Calculations on CoPtNi2 [P2/m] with SevenNet-0 (machine-learned potential) yield a bulk modulus B_0 of 240 GPa.

Calculations on diamond-cubic germanium (P = 8 GPa) with PET-MAD-S 1.6 (machine-learned potential) yield a bulk modulus B_0 of 105 GPa. When Ge (diamond, Fd-3m) at ambient pressure is measured, the bulk modulus is 74.9 GPa (0 K).